Simulation summary

Compound	Space group	Functional	R at λ = 450 nm [%]	R at λ = 550 nm [%]	R at λ = 633 nm [%]	R at λ = 650 nm [%]
NiRuSi2	P21	r²SCAN	45	47	44	44
ScAgAu2Al2	P-3m1, No. 164	r²SCAN	49	56	58	58
ordered Cu3Ga0.25Al0.75	P4/mmm, No. 123	r²SCAN	52	47	76	82
LaMg2Zn3	P6/mmm, No. 191	r²SCAN	59	71	69	68
SrAgZn2Al	Imm2	r²SCAN	62	73	69	70
Cu12Zn3Si	P4/mmm, No. 123	r²SCAN	52	69	82	84
Zr4AlC3	P63/mmc, No. 194	r²SCAN	46	46	50	50
Y3Mg2Pd4	C2/m, No. 12	r²SCAN	43	53	58	60